First-principles data

Task: estimate the r²SCAN+rVV10//rev-vdW-DF2 result for N$_2$H$_4$* dissociation to 2 NH$_2$* on Mo(110) pre-covered with 6.2 I atoms/nm² (periodic surface cell of 1.12 square nanometres) (remark: not checked against measurements).
Answer: energy of reaction with all species adsorbed separately -2.55 eV

Task: estimate the LAK ΔSCF on r²SCAN geometries result for an O atom (neighbours Zn at 1.92 Å (which has 4 O), Zn at 1.94 Å (5 O), In at 2.12 Å (5 O), In at 2.23 Å (6 O)) in amorphous In-Zn mixed oxide with a molar In-to-Zn ratio of 1:3 (quenched structure 7, no defects) (remark: not checked against measurements; a learned potential made the glass).
Answer: ΔE$_B$(O 1s) with respect to the pristine-film O average 0.17 eV

Task: estimate the DFT (LDA) result for a parallel bilayer of H-WTe2 on PtS2 in AbC BcB stacking (bottom-up stacking notation, uppercase anions, strained into a commensurate 1×1 cell) (remark: not checked against measurements).
Answer: energy of the valence band top measured from the vacuum level above -5.036 eV and conduction-band minimum (CBM) measured from the upper-surface vacuum level -4.421 eV

Task: estimate the r²SCAN+rVV10 result for the band of the wag of GeH2 bonded to Ge and Si (mixed with the bend of SiH bonded to three Si; one mode per cell) at the reacting site after the step Ge2H6(g) → Ge2H5* + H* (at two bonded surface atoms (bare Si and bare Si)) on otherwise H-covered Si(110) (1.3 nm² cell) (remark: the product may have lower forms).
Answer: harmonic wavenumber 620 cm-1 and harmonic frequency with H replaced by D 453 cm-1

Q: What does HSE06+D3(BJ)//r²SCAN+rVV10 give for Au single adatom on one-layer MoS$_2$, 3% biaxial stretch (remark: the same calculation in r2SCAN+rVV10 missed its lab check on metal adatoms)?
A: The adatom binding energy relative to the free atom (negative = bound) is -0.955 eV.

Task: estimate the DD-PBE0 on HSE06 geometries result for zinc replacing gallium adjacent to a vacant oxygen site in β-gallia (C2/m) (charge 0, spin 1/2, on the O site with 3 Ga at a mean 1.91 Å and the Ga site with 6 O at a mean 2.00 Å, about C1 symmetry, nucleus: Ga with 5 O at 1.91 to 1.98 Å, 3.51 Å from the atom with the most spin) (remark: this charge is never the stable one).
Answer: ⁶⁹Ga quadrupole coupling constant 31.5 MHz and net spin within the atom's Voronoi cell 0.065 electrons

Task: estimate the DFT-r2SCAN result for an O atom (bonded to 4 Zn at 1.96 to 2.00 Å) (the lower in coupling of 2 such) in amorphous Ga-Zn oxide (Ga:Zn = 1:5) (defect-free, quenched sample 4) (remark: such values missed their lab check; a learned potential made the glass).
Answer: ¹⁷O QCC (C_Q) -1.71 MHz and quadrupolar asymmetry 0.38

Q: What does DFT-r2SCAN give for the recoil ejection of AlO from the surface of initially clean Al(110) with 4.4 O atoms added per nm² (kick along the outward normal to the entire AlO group with the ligands it shares with neighbours, 1 Al–Al, 3 Al–O and 1 O–Al surface bonds, Al 0.94 Å beneath the top atom, cell area 0.90 nm², 0 K) (remark: this method missed its lab check on differences between elements' cohesive energies)?
A: The energy cost of removing a neutral AlO group with both fragment and surface held rigid is 10.36 eV.

Task: estimate the G0W0@ωB97X-D3(BJ)//ωB97X-D3(BJ) result for gaseous Co(iPr-amd)2 (name: bis(N,N'-diisopropylacetamidinato)cobalt) (remark: not checked against measurements).
Answer: ionization energy of occupied level 19, counted from the highest, degenerate levels grouped 12.1 eV, ionization energy of occupied level 20, counted from the highest, degenerate levels grouped 12.2 eV, ionization energy of occupied level 21, counted from the highest, degenerate levels grouped 12.2 eV, ionization energy of occupied level 22, counted from the highest, degenerate levels grouped 12.5 eV, ionization energy of occupied level 23, counted from the highest, degenerate levels grouped 12.5 eV and ionization energy of occupied level 24, counted from the highest, degenerate levels grouped 12.9 eV

Task: estimate the DFT-r2SCAN result for N-doped Pca2₁ HfO$_2$ with N substituting on 3.12% of the anion sublattice and compensating O vacancies on 1.56% of O sites (film normal (111), -2% biaxial strain, Hf$_{32}$O$_{61}$N$_2$ supercell, collective polarization reversal through Pbcm (No. 57), oxygen crossing the cation planes) (remark: the same calculation in r2SCAN+rVV10 missed its lab check; real films switch at far lower fields).
Answer: E$_c$ (intrinsic, max. path slope, forward) 20.5 MV/cm and intrinsic E$_c$ from the steepest slope of the path (backward) 19.8 MV/cm

Q: What does DFT-r2SCAN give for GaAlAs$_2$:Zn (P-4m2, 12.5% of Al sites, [Zn] = 1.4×10²¹ cm⁻³) (neutral dopants arranged periodically in an ordered alloy, fixed undoped r2SCAN cell, without spin-orbit interaction) (remark: the same calculation in HSE06 missed its lab check)?
A: The Burstein–Moss shift of the undoped host at the same hole concentration in the rigid-band approximation is 0.392 eV, the optical effective mass of the undoped host at the same hole concentration in the rigid-band approximation is 0.510 mₑ and the unscreened intraband plasma energy ħω_p of the dopant-free host with the Fermi level rigidly shifted to the same hole density is 1.92 eV.

Task: estimate the DFT-PBEsol result for the band of the N-H stretch of NH bonded to C and two Co (one mode per cell) at the reacting site after the step aniline → NHPh* + H* (aniline dissociates at a bond to H) on pristine Co(0001) slab (slab model with a cell area of 0.8 nm²) (remark: such values missed their lab check in r2SCAN+rVV10; the product may have lower forms).
Answer: harmonic wavenumber 3251 cm-1